At the PBE level, AuAlSe2 (P3m1) (on the lattice of AuGaSe2) shows a DOS within ~0.2 eV of E_F of 0.177 states/eV per atom and an average Fermi velocity of 3.413 10⁵ m/s.

According to PBEsol, FeCo2NiB2 (Cm) (-2% isotropic strain within the (010) plane) has a DOS within ~0.2 eV of E_F of 0.972 states/eV per atom, an electron spin polarization in an energy window around E_F of -43.62 %, a maximum atom-resolved spin moment of 1.755 μB, a ΔE vs. the undeformed cell of 9.273 meV atom⁻¹ and an average in-plane normal stress (+ tensile, − compressive) of -9.231 GPa.